Computed values

Task: estimate the transition-state theory on r2SCAN+rVV10 result for an isolated Au adatom on W(110) under 1.5% biaxial compressive strain (remark: not checked against measurements).
Answer: Γ_hop per path in the easiest direction at 25 °C 3e+07 s⁻¹, Γ_hop per path in the easiest direction at 100 °C 2.4e+08 s⁻¹, Γ_hop per path in the easiest direction at 250 °C 2.4e+09 s⁻¹ and Γ_hop per path in the easiest direction at 400 °C 8.9e+09 s⁻¹

Task: estimate the rev-vdW-DF2 result for the band of the Si-O stretch of OH bonded to Si (mixed with the antisymmetric Si-O stretch of OH bonded to Si; the higher in wavenumber of 2 such; 3 modes per cell) at the reacting site after the step O-H* + HfCl4 → O-HfCl3* + HCl on α-quartz SiO2(0001) with 9.7 geminal silanols per nm² (1.4 nm² cell) (remark: not checked against measurements; the product may have lower forms).
Answer: IR intensity per cell with the field normal to the surface 49 km/mol

Q: What does r2SCAN give for Cu-on-Si substitution at the tetragonal-MoSi2(110)/Ti(0001) coincidence interface (one solute atom per 0.71 nm², matched at 4:9 surface cells, rotated by 0.1°, Ti strained by 2.8% and 2.5%) (remark: not checked against measurements; an idealized interface, with no sites tried inside the Ti; a lower structure may exist; a lower, rearranged form isn't counted; the conductor would break within itself first)?
A: The free surface segregation energy, bulk MoSi2 substitutional site → MoSi2 fracture surface (negative when surface-bound) is -0.87 eV.

Q: What does LC-ωPBE-D3(BJ)/SMD//B3LYP-D4 give for the aqueous cleavage of the Si-H bond of Si(OSiH3)(SiH3)2-H (a cluster model of silicon's native oxide) by water (helped by H3PO4) (3 further explicit waters, etchant at 1 mol/L, associative path) (remark: this method missed its lab check)?
A: The relative Gibbs energy of the pre-reactive complex (25 °C, separated reactants as zero) is 21.3 kJ mol⁻¹, the activation free energy from the separated reactants to the first transition state (Si–O bond formation) at 25 °C is 87.2 kJ mol⁻¹, the relative Gibbs energy of intermediate 1 (adduct, 25 °C, separated reactants = 0) is 78.4 kJ mol⁻¹, the relative Gibbs energy of the adduct INT2 (25 °C, separated reactants as zero) is 90.2 kJ mol⁻¹, the Gibbs energy of the third transition state relative to the separated reactants (Si-H breaks and 2 H transfers, 25 °C) is 97.8 kJ/mol and the ΔG of the product complex vs. separated reactants (25 °C) is -41.9 kJ mol⁻¹.